Computed values

* Ga₂BiP [I-42d]: r2SCAN+rVV10 ρ_calc 6.30 g/cm^3, energy relative to the most stable decomposition products 57 meV per atom, cohesive energy of the solid 3.24 eV atom⁻¹
* Cu₂ZnSiTeSe₃ [Cm]: r2SCAN with spin-orbit coupling valence-band-edge spin splitting calculated with r²SCAN 2 meV, r²SCAN linear spin-splitting constant α_VBM 0.16 eV Å, Rashba-like share of the spin pattern at the top of the valence band (r2SCAN meta-GGA) 60 %, fraction of the valence-band-edge spin texture along a single axis (r2SCAN) 70 %, overall uniaxial spin fraction at the valence band maximum in r²SCAN 59 %
* LaZn₅(21-31) surface [P6/mmm]: r²SCAN electron work function 3.83 eV
* Ag₄Mo₅O₁₇ [P-1]: r²SCAN phonon mean free path at which the normalized cumulative κL reaches 0.5 (BTE with r2SCAN, T = 300 K) 9.5 nm, four-phonon scattering fraction for heat-carrying modes at 300 K from the Boltzmann transport equation with r2SCAN 14.7 %
* Sr2PrSbO6 [P21/c]: r²SCAN maximum directional lattice thermal conductivity at 300 K from the Boltzmann transport equation with r2SCAN 2.77 W/(m·K)
* Hg₃BeSe₄(100) surface [P-43m]: r²SCAN VBM depth below vacuum 5.48 eV
* Sr₃As₄ [Fdd2]: r2SCAN+rVV10 bulk modulus B 43 GPa
* Ca₄Al₂Si₂O₁₁ [Cc]: r²SCAN ρ_calc 3.62 g/cm^3, energy relative to the most stable decomposition products 35 meV per atom, cohesive energy of the solid 6.24 eV atom⁻¹
* tetragonal Mo5Si3 [I4/mcm], (101) surface: r²SCAN surface energy γ 2.44 J/m²
* YSc₂Te₄ [C2/m]: r2SCAN+rVV10 shear modulus G 26 GPa, E 67 GPa
* YCu₂Ge₂ [I4/mmm]: isotropic Eliashberg theory in r2SCAN superconducting Tc within the isotropic approximation to Eliashberg theory 0.0 K
* CaRhBi [Pnma]: PBEsol bulk modulus B 80 GPa
* ordered MgSn₀.₅Si₀.₅As₂ [I-4]: r²SCAN V/N 25.5 A^3/atom
* KNaTe [Pnma]: r²SCAN formation energy -1.22 eV atom⁻¹
* HgCd₅O₆ [C2/m]: r²SCAN phonon mean free path at which the normalized cumulative κL reaches 0.5 (BTE with r2SCAN, T = 300 K) 26.4 nm, four-phonon scattering fraction for heat-carrying modes at 300 K from the Boltzmann transport equation with r2SCAN 10.6 %
* filled skutterudite NaFe₄Sb₁₂(110) surface: r²SCAN surface energy γ 0.75 J/m²
* CaRh₂O₄ [Pnma]: Boltzmann equation in the hybrid HSE06 HSE06 BTE fraction of phonon thermal conductivity arising from intermode tunneling at 300 K 2.01 %, anisotropy factor κ_lat(max)/κ_lat(min) at T = 300 K from the BTE with the HSE06 hybrid functional 3.92, smallest eigenvalue of κ_lat (HSE06, phonon BTE, T = 300 K) 10.35 W/(m·K), average phonon linewidth as a percentage of frequency at 300 K from a BTE calculation at the HSE06 level 0.76 %, average lattice thermal conductivity at 300 K (HSE06) 21.6 W/(m·K)
* Ca₃MgSe₄ [Cmmm]: r²SCAN V/N 24.7 A^3/atom
* MoGe2 [Pnma], (100) surface: r2SCAN+rVV10 surface energy γ 2.20 J/m²
* CoTa₆C₃S₆ [C2/m]: r²SCAN calculated energy band gap 0.00 eV
* Y₂NiZnSi₂ [P-6m2], spin-orbit: if heavy: phonons alone in r2SCAN, at 300 K resistivity due to electron-phonon scattering at 300 K 71.14 μΩ-cm, conduction-electron mean free path at 300 K calculated with r2SCAN plus any correction for spin-orbit interaction 3.8 nm
* Y₂AsTe [R-3m]: r2SCAN, from the optical spectrum plasma frequency of the Drude term 4.00 eV
* Ba₃GeO₅ [I4/mcm]: r²SCAN total magnetic moment per atom 0.00 μ_B/atom
* ZnGaAsS [R3m]: r2SCAN+rVV10 orientationally averaged coefficient of linear thermal expansion αL at 300 K from fully quasiharmonic r²SCAN calculations 7.2 ×10⁻⁶ K⁻¹, absolute ratio of negative- to positive-Grüneisen mode contributions to thermal expansion at 300 K, calculated with r²SCAN 9 %, adiabatic temperature rise per unit pressure at 300 K from dispersion-corrected r2SCAN 3.49 K/GPa
* Fe₁₃Ge₂ [C2/m]: r²SCAN total magnetic moment per atom 2.22 μ_B/atom
* Li4Ba3Bi4 [Immm], gap: HSE06: r2SCAN, with independent particles absorber thickness for OD = 3 at λ = 193 nm 68 nm, n_film(193 nm) 1.05, imaginary part of the film's refractive index at 193 nm 1.66
* CuFe₂V₃O₁₂ [P-1]: r2SCAN+U ρ_calc 3.70 g/cm^3, energy relative to the most stable decomposition products 66 meV per atom
* KBa₂Bi₃O₉ [P-3m1]: r²SCAN shear modulus G 72 GPa, E 180 GPa
* ordered Mg₀.₁₂₅Cd₀.₈₇₅Te [F-43m]: HSE06 calculated energy band gap 1.76 eV
* LaTiTaO₆(210) surface [Pna2₁]: r²SCAN surface energy γ 1.03 J/m²
* GdMgSn [I4/mmm], gap: HSE06: Meep, on r2SCAN reticle-induced offset in best focus between two pitches 14.4 nm, photomask dense-line image contrast 92.2 %
* Mo2S3 [P21/m], (10-1) surface: r²SCAN electron work function 4.62 eV